Simulation summary

Formula; Space group; System; Theory; Remark; Result
non-crystalline In–Ga–Zn oxide with [In]:[Ga]:[Zn] = 3:1:2; -; O atom (bonded to 1 In and 3 Zn at 1.95 to 2.09 Å), undefected host, quenched structure no. 2; HSE06 on r2SCAN geometries; "such values missed their lab check; a learned potential made the glass"; ¹⁷O quadrupolar coupling constant C_Q 3.36 MHz
LaF3(0001) slab; -; reaction La* + F* + CH3OH(g) → La(OCH3)* + HF(g) at a top La atom (originally bonded to 9 F), surface area of 1.33 nm² per cell; RPBE//r2SCAN+rVV10; not checked against measurements; ligand-uptake reaction energy 0.79 eV
Ti2N; P42/mnm; C trapped at a vacancy of Ti; DFT (r2SCAN); "not checked against measurements; the lowest interstitial has a host atom off its site, which may take a high barrier to reach; in the undisturbed crystal it would dissolve less, bind to vacancies much more strongly and perhaps move faster"; "log₁₀ cv for 50% C trapping at 100 °C (cv in vacancies per host atom) -2.2; log₁₀ cv for 50% C trapping at 400 °C (cv in vacancies per host atom) -1.3; log₁₀ cv for 50% C trapping at 800 °C (cv in vacancies per host atom) -0.8"
initially clean Si(100)-p(2×2) buckled-dimer surface with Cl at a coverage of 10.2 × 10¹⁴ cm⁻²; -; one impact of a neutral 25 eV Ar atom, incident along the normal, aimed at a point 0.1 Å from the highest Si atom, on a line that passes 1.85 Å from Cl 1.0 Å above the top and 0.10 Å from Si at the top, slab at 0 K, depths below the host's highest atom, negative above it; r2SCAN molecular dynamics; one trajectory, not a mean; "potential energy change at 53 fs 9.92 eV; potential energy change at 77.9 fs 16.11 eV; potential energy change at 101.9 fs 14.20 eV; potential energy change at 125.9 fs 14.71 eV; potential energy change at 167.9 fs 15.49 eV; potential energy change at 545.7 fs 8.00 eV"
InGaZnO4 (amorphous); -; "O atom (bonded to 3 In and 1 Ga; to 2 In and 1 Ga without the defect; 3.98 Å from the defect) at an O vacancy (charge +2; the missing O was bonded to 1 Ga and 2 Zn; nearest metals Zn at 2.2 Å, Ga at 2.5 Å, Zn at 2.8 Å, Ga at 3.1 Å and Ga at 3.5 Å)"; HSE06 on r2SCAN geometries; "such values missed their lab check; a learned potential made the glass"; ¹⁷O quadrupolar coupling constant C_Q 2.56 MHz
fluorinated bixbyite In2O3(111) at a coverage of 10.1 F atoms nm⁻²; -; "surface In atom (bonded to 4 F and 3 O; 2.1 Å below the surface's top heavy atom)"; r2SCAN ΔSCF on r2SCAN+rVV10 geometries; "its lab check passed, but had no case like this; one of several forms of this termination"; "ΔBE(In 3d5/2) vs. the substrate peak 1.04 eV; In 3d5/2 BE shift from the substrate line (initial-state part only) 0.65 eV; In 3d5/2 final-state shift vs. the substrate line 0.39 eV"
non-crystalline In–Ga–Zn oxide with [In]:[Ga]:[Zn] = 1:3:6; -; "O atom (neighbours Zn at 1.82 Å (which has 4 O), Zn at 1.89 Å (4 O), Zn at 1.91 Å (4 O); 2.63 Å from the defect) at an O vacancy (charge +2; the missing O was bonded to 1 Ga and 2 Zn; nearest metals Zn at 1.9 Å, Ga at 2.4 Å, Zn at 2.5 Å, Ga at 2.8 Å and Zn at 3.6 Å)"; HSE06 on r2SCAN geometries; "such values missed their lab check; a learned potential made the glass"; "¹⁷O quadrupolar coupling constant C_Q 4.76 MHz; asymmetry ηQ of the quadrupole coupling tensor 0.10"
one Sc atom on a free-standing octahedral (1T) ZrS2 monolayer missing one S atom from its upper face; -; -; rev-vdW-DF2 on r2SCAN+rVV10 geometries; "the same calculation in r2SCAN+rVV10 missed its lab check; may not be converged"; "energy at the top of the pass-through barrier, relative to the atom far from the sheet -3.05 eV; transition-state energy of through-layer migration, adatom on the pristine layer as reference 1.87 eV"
wurtzite-structure GaN with 33.3% of its cation sites occupied by La; -; (0001) film, +1% biaxial strain, Ga32La16N48 SQS cell, homogeneous polarization switching via the h-BN-like structure; HSE06 on r2SCAN+rVV10 geometries; not checked against measurements; switching barrier Eb 286.0 meV per formula unit
wurtzite AlN; -; Si incorporated on the N sublattice, total spin moment of 2 μB in the +3 charge state and 3 μB in the +2 charge state; r2SCAN + one-dimensional multiphonon theory with HSE06 coupling; "one charge is never the lowest (negative U); the spin is unsure; a lower electronic state was found; one vibration describes it poorly; other routes probably dominate; depends on where the coupling is taken; such values missed their lab check badly, and real capture can be far faster"; σn(T = 300 K) for direct multiphonon capture of an electron at a defect of charge +3 3.5e-23 cm²
methylated amorphous SiO2 (a model of SiOCH), with 2.8 Si-CH3 and 1.4 OH per nm²; -; "reaction O-H* + Ru(tmm)(CO)3 → O-Ru(CO)3(tmm·H)* (Ru(tmm)(CO)3 = tricarbonyl(trimethylenemethane)ruthenium) at a full inhibitor layer of pivalic acid (bound by tBuCOOH + OH* → C5H9O2* + H2O; 0.7 per nm²), 1.45 nm² cell"; rev-vdW-DF2//r2SCAN+rVV10; "not checked against measurements; one patch of a glass that a learned potential made; the slab may have a lower form"; "ETS − E(separated reactants) 0.95 eV; activation barrier relative to the adsorbed state 1.44 eV; shift of the transition-state energy by the inhibitor, inhibited less uninhibited surface, each at its best site 0.48 eV; ΔE_rxn (separated reactants → adsorbed products) -0.01 eV"
non-crystalline In–Ga–Zn oxide with [In]:[Ga]:[Zn] = 1:1:4; -; O atom (bonded to 1 In and 3 Zn at 1.92 to 2.15 Å), undefected host, quenched structure no. 2; LAK on r2SCAN geometries; "such values missed their lab check; a learned potential made the glass"; ¹⁷O quadrupolar coupling constant C_Q -3.20 MHz
amorphous HfO2 with 6.7 OH per nm²; -; reaction O-H* + MoO2Br2 → O-MoO2Br* + HBr, 1.19 nm² cell; r2SCAN+rVV10; one patch of a glass that a learned potential made; d(Mo–O) of the new bond in the product 1.79 Å
HfO2 (polar orthorhombic Pca2₁) doped with B on 6.25% of the cation sublattice and charge-balanced by vacancies on 1.56% of O sites; -; unstressed, disorder represented by a single Hf30B2O63 quasirandom cell; hybrid DFT (HSE06); not checked against measurements; "bulk modulus (Voigt–Reuss–Hill average) 193 GPa; Hill-averaged shear modulus 98 GPa"
OH- and NH-terminated β-Si3N4(0001) (6.0 OH/nm², 6.0 NH/nm²); -; reaction O-H* + HfCl4 → O-HfCl3* + HCl, surface cell area 1.50 nm², p = 10 Pa; transition-state theory on ωB97M-V//r2SCAN+rVV10; "r2SCAN+rVV10 missed its lab check on sticking probabilities; a lower path may exist; the slab has a lower form"; "log10 of the back-reaction rate constant in s⁻¹ at 250 °C 7.6; log10 of the reaction probability at 250 °C -5.4"
HfSiO4; I41/amd, no. 141; interstitial H atom, total spin moment of 0 μB in the +1 charge state and 1 μB in the 0 charge state; hybrid DFT (HSE06); one charge is never the lowest (negative U); "charge-state transition level (+/0) referenced to the VBM 6.11 eV; charge-state transition level (+/0) under the CBM 1.14 eV"